DFT results

formula; system; functional; remark; closest approach of the molecule's H to any surface F atom [Å]; sum of the Bader net atomic charges over the adsorbed molecule [e]
a-SiO₂ surface covered with fluorine at 4.1 atoms/nm²; tricarbonyl(trimethylenemethane)ruthenium adsorbed, cell footprint 1.45 nm²; r²SCAN+rVV10; "one patch of a glass that a learned potential made; the slab has a lower form"; 2.26; 0.02